DFT results

Task: estimate the DFT-PBE result for Cu₂ScN₂I [I4̄m2, no. 119].
Answer: electronic density of states near the Fermi level (within about 0.2 eV) 0.323 states/eV per atom

Task: estimate the DFT-PBE result for the (100) face of rutile VO₂ [P4₂/mnm, no. 136] (6.8 Å film).
Answer: electronic density of states near the Fermi level (within about 0.2 eV) 0.387 states/eV per atom, spin polarisation near the Fermi level 97.00 % and maximum site-projected spin moment 1.438 μB

Task: estimate the BLYP result for PtNiCu2 [Cm] (remark: doubtful: it includes the strain energy of another functional's geometry).
Answer: E_f 0.01 eV/atom

Task: estimate the DFT (LDA) result for Cd substituting for Ga (site 2 of 4) in Ga4N3P [P3m1] (1 in 16) (remark: doubtful: it includes the strain energy of another functional's geometry).
Answer: substitution energy 0.97 eV

Q: What does DFT-PBEsol give for a neutral Mg vacancy in InGaMgO4 [R3m] (28-atom cell)?
A: The net spin magnetic moment per cell is 2 μB and the maximum site-projected spin moment is 0.379 μB.

Q: What does DFT-PBE give for the (110) face of HfTaC₂ [P4/mmm, no. 123] (11.3 Å film)?
A: The electronic density of states near the Fermi level (within about 0.2 eV) is 0.312 states/eV per atom.

Task: estimate the PET-OMat-S (machine-learned potential) result for the (010) face of ScVB₂ [P2₁/m, no. 11] (7.6 Å film).
Answer: surface energy γ 2.49 J/m^2

Task: estimate the PET-OMAD-S (machine-learned potential) result for a neutral Nb vacancy (V_Nb) (site 1 of 2) in TiNb₂TaC₄ [P2/m, no. 10] (32-atom cell, from the pure elements).
Answer: E_f 5.36 eV

Task: estimate the DFT-PBEsol result for the (100) face of Cu₂MnSn [Ama2, no. 40] (4.3 Å film) (remark: not the ground state).
Answer: electron work function 4.45 eV

Task: estimate the DFT-PBE result for MgHg₃Te₄ [I4̄2m, no. 121] (remark: doubtful: it includes the strain energy of another functional's geometry).
Answer: E_f -0.32 eV/atom

Q: What does PET-MAD-S 1.6 (machine-learned potential) give for the (100) face of Zr₄TiC₅ [C2/m, no. 12] (4.7 Å film)?
A: The surface energy γ is 3.95 J/m^2.

Q: What does PET-MAD-S 1.6 (machine-learned potential) give for Au₄Zn₃Cd [R3̄m, no. 166]?
A: The E_f is -0.10 eV/atom.

Q: What does DFT-PBEsol give for NbBi [I41md]?
A: The cell volume per atom is 22.8 Å^3/atom.

Q: What does HSE06@PBE give for a (0001)-oriented slab of SiO₂ (about 7 Å thick)?
A: The electron affinity χ is 4.42 eV.

Task: estimate the r2SCAN+D3(BJ) result for a freestanding sheet of CuInTe₂ [P4̄m2, no. 115] (1 layer).
Answer: electron affinity χ 3.66 eV

Task: estimate the DFT-PBEsol result for 2H-SiGe.
Answer: cell volume per atom 21.4 Å^3/atom